DFT results

Task: estimate the rMS-RPBEl result for Mo6SnSi (P4/mmm).
Answer: formation energy per atom 0.1 eV/atom

Q: What does PBEsol give for Zr2Co2Li (Immm) (-3% uniaxial strain along [010])?
A: The calculated energy band gap is 0.0 eV.

Task: estimate the OFR2 result for Ta2WS2Se4 (P3m1).
Answer: power reflection coefficient at 589 nm 31.21 %, 589 nm refractive index 3.471, 589 nm extinction coefficient 0.442, 193 nm refractive index 2.027 and 193 nm extinction coefficient 2.193

Task: estimate the TM result for CaOsFeP2 (I-4m2).
Answer: formation energy per atom -0.7 eV/atom

Q: What does HSE06+D3 give for C16H10HgN4S4 (C2)?
A: The calculated direct gap E_g,dir is 3.584 eV.

Task: estimate the PET-OMAD-S+D3(BJ) (machine-learned potential) result for InGaMgO4 (R3m) (+1.6% biaxial strain in the (0001) plane).
Answer: atomic volume 12 Å^3/atom

Task: estimate the B3LYP result for cadmium telluride (+3% shear strain between [001] and [110]).
Answer: calculated energy band gap 1.7 eV
In experiments on unstrained CdTe (F-43m), the band gap is 1.56 eV (bulk).

Task: estimate the PBEsol result for Ag3AuHg2O8 (P-1) (+2% uniaxial strain along [100]).
Answer: atomic volume 13 Å^3/atom

Q: What does HSE06 give for Ti5Ru3 (P4/mmm)?
A: The average DOS within approximately ±0.2 eV of the Fermi level is 0.501 states/eV per atom, the shear modulus (VRH average) is 107.4 GPa, the E_Hill is 272.9 GPa, the C11 is 410.0 GPa, the C12 is 94.18 GPa and the C13 is 110.1 GPa.

Task: estimate the PET-MAD-S 1.6 (machine-learned potential) result for Mg2ZnHgTe4 (Aem2).
Answer: atomic volume 33 Å^3/atom

Task: estimate the HISS result for HfZrNbSb (I4/mmm).
Answer: calculated energy band gap 0.0 eV

Q: What does MACE-MPA-0 (machine-learned potential) give for NbSeS (P-3m1) (P-3m1 order with 38% unlike pairs) (remark: doubtful: it includes the strain energy of another functional's geometry)?
A: The energy relative to the P-3m1 ordering with 25% unlike pairs is -5.597 meV/atom.

Task: estimate the PBEsol result for Ag2CdSiS2Se2 (C2) (+0.8% uniaxial strain along [010]).
Answer: reciprocal of the direction-averaged inverse hole effective mass 1.008 m_e, strain energy per atom 0.124 meV/atom and axial stress under uniaxial loading (tensile positive) 0.238 GPa

Q: What does r2SCAN give for MoIrCo (P2_1/m)?
A: The formation energy per atom is -0.1 eV/atom.

Task: estimate the PBEsol result for V2MoCrN4 (P-6m2).
Answer: formation energy per atom -1.0 eV/atom

Q: What does PBEsol give for BaCa2Cd (Cmcm)?
A: The calculated energy band gap is 0.0 eV.

Task: estimate the LDA result for MgZnC (P-43m) (remark: doubtful: it includes the strain energy of another functional's geometry).
Answer: formation energy per atom 0.4 eV/atom

Task: estimate the r2SCAN result for Na2InAlTe4 (I-4).
Answer: electron effective mass m* 0.27 m_e

Task: estimate the TASK result for B2 strontium oxide (at 10 GPa).
Answer: calculated energy band gap 4.3 eV
As measured, SrO (Fm-3m) at ambient pressure has a band gap of 5.8 eV.

Task: estimate the HSE06 result for Rh3IrAl4 (P4/mmm).
Answer: calculated energy band gap 0.0 eV

Task: estimate the HSE06 result for Pb4SSe2Te (P4mm).
Answer: calculated direct gap E_g,dir 0.615 eV

Task: estimate the optB88-vdW result for MgCd3Zn2O6 (Cm) (remark: doubtful: it includes the strain energy of another functional's geometry).
Answer: formation energy per atom -1.7 eV/atom

Q: What does r2SCAN give for Pt2Ir3Al5 (P4/mmm) (on the lattice of Pt2Ni3Al5)?
A: The ⟨d_NN⟩ is 2.547 Å and the mean first-shell distance at the Ir site is 2.677 Å.

Q: What does LDA give for BiSb2Te4 (R-3m)?
A: The lowest q = 0 optical phonon frequency ν_opt (minus sign if imaginary) is 46.63 1/cm.